First-principles data

## AlNiSi (Pnma)
r2SCAN results
average volume of nickel atoms by Bader partitioning: 19.3 Å^3
average volume of aluminum atoms by Bader partitioning: 6.2 Å^3
average volume of silicon atoms by Bader partitioning: 15.8 Å^3

## Li₂O₃Tc (C2/c)
r2SCAN shifted to the HSE06 gap results
direct optical absorption onset E_onset at 1 μm⁻¹: 3.15 eV
theoretical absorption onset relative to the band gap: 0.09 eV
direct optical absorption onset E_onset at 10 μm⁻¹: 3.26 eV
589 nm absorption coefficient due to k-conserving transitions: 0.00 per μm
ideal solar cell efficiency η (thickness L = 0.5 μm, direct absorption): 3.0 %

## AsLi₂NaO₄ (Pmn2₁)
r2SCAN results
hydrostatic pressure coefficient of the energy gap: 58.2 meV/GPa
theoretical slope of Eg versus the natural logarithm of volume: -3.32 eV
theoretical rate of change of the minimum vertical gap with the natural logarithm of volume: -4.09 eV
bulk modulus B: 57.1 GPa

## Li3VO4 (Pnma)
r2SCAN results
bulk modulus divided by modulus of rigidity: 1.98
speed of longitudinal sound waves: 6.54 km/s
shear wave velocity: 3.59 km/s
mean sound speed: 4.00 km/s
ΘD: 540 K
minimum lattice thermal conductivity: 1.6 W m-1 K-1